| Formula | Symmetry | System | experimental value | Method | Remark | Result |
|---|---|---|---|---|---|---|
| orthorhombic ordered MgS0.2Te0.8 | Imm2, No. 44 | - | - | r²SCAN | - | theoretical smallest direct gap 2.659 eV |
| ZnCrO2 | Cmmm | - | - | LDA+U | - | largest local spin magnetic moment μ_spin 3.586 μ_B |
| tetragonal Co-Pt-Cu compound Co4Pt5Cu | P4/mmm, No. 123 | - | - | DFT-LDA | without LO-TO splitting | highest-frequency Γ mode without LO–TO splitting 275 cm-1 |
| tetragonal Ba3PbS4 (barium lead sulfide) | P4/mmm, No. 123 | - | - | DFT-LDA | - | CBM effective mass 0.24 m_0 |
| rhombohedral Sr2MnBr6 (strontium manganese bromide) | R-3, No. 148 | - | - | r²SCAN | - | magnetic moment 0.56 μB per atom |
| Ba3In2Se6 | I4/mmm | - | - | r²SCAN | - | heat of formation -1.57 eV per atom |
| rhombohedral Zr2Ti2Ru3N7 (zirconium titanium ruthenium nitride) | R3m, No. 160 | - | - | r²SCAN | - | volume per atom 10.4 Å3/atom |
| tetragonal SiO2 | I4_1/amd, No. 141 | starting from the anatase phase | SiO2 (amorphous): refractive index 1.46 (infrared); SiO2 (phase not stated): electronic permittivity 2.3 (square of refractive index), size of the birefringence 0.009 | r²SCAN | - | lowest optical phonon frequency at Γ (imaginary shown as negative) 354.7 cm-1; average high-frequency dielectric constant 3.073; n_avg (long-wavelength limit, mean over directions) 1.753; double refraction (n_e − n_o) 0.017 |